wurtzite CdSe (space group P63mc), Hf on Cd's site, with the pure elements as reservoirs / rev-vdW-DF2 with HSE06 band edges (remark: not checked against measurements) / formation energy (E<sub>F</sub> = E<sub>g</sub>/2): -1.25 eV / lowest-formation-energy charge state at midgap: 2 e
anatase (titania), point defect Ni<sub>i</sub>, chemical potentials referenced to the elemental phases / r2SCAN with HSE06 band edges (remark: a lower state may be missing; not checked against measurements) / formation energy (E<sub>F</sub> = E<sub>g</sub>/2): -1.18 eV / lowest-formation-energy charge state at midgap: 2 e
B3 aluminum arsenide, point defect N<sub>As</sub>, chemical potentials referenced to the elemental phases / rev-vdW-DF2 with HSE06 band edges (remark: not checked against measurements) / formation energy (E<sub>F</sub> = E<sub>g</sub>/2): -0.24 eV / lowest-formation-energy charge state at midgap: 0.00 e
monoclinic hafnia (space group P2<sub>1</sub>/c), point defect H<sub>O</sub>, 4e site, 3×Hf + 1×O coordination, d<sub>avg</sub> = 2.19 Å, μ<sub>i</sub> = μ<sub>i</sub>(pure element) / rev-vdW-DF2 with HSE06 band edges (remark: not checked against measurements) / formation energy (E<sub>F</sub> = E<sub>g</sub>/2): 4.05 eV / lowest-formation-energy charge state at midgap: 1 e
Al<sub>3</sub>N<sub>4</sub>Y (space group Cm), point defect Si<sub>Al</sub>, chemically ordered alloy, 2a site, 4 N neighbors, mean bond length 1.96 Å, elemental reservoirs / r2SCAN with HSE06 band edges (remark: not checked against measurements) / formation energy (E<sub>F</sub> = E<sub>g</sub>/2): 0.33 eV / lowest-formation-energy charge state at midgap: 1 e
boron carbide (B<sub>4</sub>C) (space group Cm), point defect As<sub>C</sub>, site 2a, first shell 6 × B at 1.74 Å on average, μ<sub>i</sub> = μ<sub>i</sub>(elemental) / HSE (remark: not checked against measurements) / formation energy (E<sub>F</sub> = E<sub>g</sub>/2): 2.96 eV / lowest-formation-energy charge state at midgap: 1 e / defect formation energy at the valence band maximum (q = +1): 1.06 eV / defect formation energy at the valence band maximum (q = -1): 7.30 eV
w-aluminum nitride, point defect Mn<sub>Al</sub>, chemical potentials referenced to the elemental phases / HSE (remark: a hybrid suits this metal reservoir poorly; not checked against measurements) / formation energy (E<sub>F</sub> = E<sub>g</sub>/2): 2.48 eV / lowest-formation-energy charge state at midgap: -1 e / defect formation energy at the valence band maximum (q = +2): 0.96 eV / defect formation energy at the valence band maximum (q = +1): 1.68 eV / defect formation energy at the valence band maximum (q = 0): 2.98 eV / defect formation energy at the valence band maximum (q = -1): 5.28 eV
arsenic selenide (As<sub>2</sub>Se<sub>3</sub>) (space group C2/m), point defect Ga<sub>As</sub>, Wyckoff position 4i, 6-fold coordinated by Se at 2.68 Å on average, Δμ<sub>i</sub> = 0 for all elements (elemental references) / rev-vdW-DF2 with HSE06 band edges (remark: not checked against measurements) / formation energy (E<sub>F</sub> = E<sub>g</sub>/2): -0.73 eV / lowest-formation-energy charge state at midgap: 0.00 e